Calculated properties

Within r2SCAN+rVV10, HgAl2S4 (space group #82) is found to have a density of 4.07 g/cm³, an energy above competing phases of -17 meV/atom and a cohesive energy of 3.92 eV/atom. Experimentally, it has a density of 4.11 g/cm³ (tetragonal, chalcopyrite type, X-ray density).